Simulation summary

Sn₂ClF₃ in P2₁3 was studied in r2SCAN meta-GGA (remark: signs depend on the cell's orientation), where its e14 coefficient equals -0.39 C/m².

Within r2SCAN meta-GGA, BiTa₃(PO₄)₆ in R3 (remark: signs depend on the cell's orientation) is found to have an e11 coefficient of -0.03 C/m², an e14 coefficient of -0.04 C/m², an e15 coefficient of 0.05 C/m², an e22 coefficient of 0.11 C/m², an e31 coefficient of 0.20 C/m² and an e33 coefficient of 0.05 C/m².

Within r2SCAN meta-GGA, MgAl₂Si₆O₁₆ in P1 (remark: signs depend on the cell's orientation) is found to have an e31 coefficient of 0.11 C/m², an e32 coefficient of 0.06 C/m², an e33 coefficient of -0.06 C/m², an e34 coefficient of -0.03 C/m², an e35 coefficient of -0.01 C/m² and an e36 coefficient of 0.04 C/m².

SnV3O9 in Cc was studied in r²SCAN+U and HSE06 (remark: signs depend on the cell's orientation), where its e31 coefficient equals -0.04 C/m², its e32 coefficient equals -0.05 C/m², its e33 coefficient equals 0.04 C/m² and its e35 coefficient equals 0.01 C/m².